With hybrid DFT (HSE06), we obtain for MgHfGa6 [P4/mmm] (remark: doubtful: it includes the strain energy of another functional's geometry) an energy of formation of -0.21 eV/atom. With DFT (PBEsol), we obtain for Cu2CdSnS2Te2 [Fmm2] an energy of formation of -0.26 eV/atom. With SCAN, we obtain for Sc3GaN [Pm-3m] an energy of formation of -1.30 eV/atom. With DFT (r2SCAN), we obtain for TaTiWMo [P4mm] an energy of formation of -0.04 eV/atom. Calculations on Sc2HfIr2 [P-3m1] with DFT (r2SCAN) yield an energy of formation of -0.96 eV/atom. Calculations on Ba5Bi2O2 [P4/mmm] with MACE-MPA-0 (machine-learned potential) yield an energy of formation of -1.67 eV/atom. With r²SCAN+SOC, we obtain for HgZnSTe [I212121] (remark: doubtful: it includes the strain energy of another functional's geometry) an energy of formation of -0.47 eV/atom. Calculations on Ca4GeS5 [I4] with hybrid DFT (HSE06) (remark: doubtful: it includes the strain energy of another functional's geometry) yield an energy of formation of -1.85 eV/atom. With MS-B86bl, we obtain for LaPd3Au2 [P6/mmm] an energy of formation of -0.65 eV/atom. With DFT-LDA, we obtain for TaVPd10 [C2/m] (remark: doubtful: it includes the strain energy of another functional's geometry) an energy of formation of -0.30 eV/atom. With DFT (PBEsol), we obtain for InAl3N3Sb [Pm] an energy of formation of -0.53 eV/atom. Calculations on tetragonal CsN3 [I4/mcm] with DFT (PBEsol) yield an energy of formation of -0.22 eV/atom. Experiment gives it a formation enthalpy of -9.92 kJ/mol. With PET-MAD-S 1.6 (machine-learned potential), we obtain for wurtzite aluminum arsenide an energy of formation of -0.61 eV/atom. Experimentally, AlAs (F-43m) has a formation enthalpy of -27.8 kcal/mol (298 K). Calculations on CdInSbSe [R3m] with DFT (r2SCAN) yield an energy of formation of -0.47 eV/atom. With N12, we obtain for AuAlSe2 [I-42d] an energy of formation of -0.36 eV/atom. Calculations on LaAu2Ag2 [I4/mmm] with hybrid DFT (HSE06) yield an energy of formation of -0.44 eV/atom. With DFT (PBEsol), we obtain for Mg2Ti3Ag [P4/mmm] (remark: doubtful: it relaxed to a cell whose proportions differ from the given one's by over 8%) an energy of formation of 0.23 eV/atom. With SCAN+rVV10, we obtain for Sc2ZrGaN [P4/mmm] an energy of formation of -1.24 eV/atom. Calculations on PbGeSn2S3Se [Pm] with WC (remark: doubtful: it includes the strain energy of another functional's geometry) yield an energy of formation of -0.42 eV/atom. With PET-OMAD-S+D3(BJ) (machine-learned potential), we obtain for lithium tetrachlorozincate [P-42m] an energy of formation of -1.61 eV/atom. With SCAN+rVV10, we obtain for CuInSiTe3Se [P1] (remark: doubtful: it includes the strain energy of another functional's geometry) an energy of formation of -0.24 eV/atom. With hybrid DFT (HSE06), we obtain for Ir4Ga3Si [P4/mmm] an energy of formation of -0.58 eV/atom. Calculations on Sr2Ca4TeSeS4 [C2] with PET-MAD-S 1.6 (machine-learned potential) yield an energy of formation of -2.34 eV/atom. With MS-B86bl, we obtain for PtAl6Si2 [P-62m] an energy of formation of -0.28 eV/atom.